First-principles data

With ωB97X-D3(BJ), we obtain for the reactant complex of the gas-phase ligand exchange PtH(CH3)(cod) + BH3 → PtH2(cod) + BH2CH3 (singlet; cod: 1,5-cyclooctadiene) a distance between the B and C atoms that become bonded in the reaction of 3.04 Å and a Mayer bond order of the B–C bond formed in the reaction of 0.00.
Calculations on the insertion B(CH3)3(g) + SiHCl(g) → CH3B(CH3)SiHClCH3(g) with ωB97X-D3(BJ) yield a d(B–C) of the broken bond in the product of 3.24 Å, a B–C Mayer bond order in the product (broken bond) of 0.00, a d(B–Si) of the new bond in the product of 2.02 Å, a Mayer bond order between the newly bonded B and Si atoms in the product of 0.94, a d(Si–C) of the new bond in the product of 1.87 Å and a Mayer bond order between the newly bonded Si and C atoms in the product of 1.12.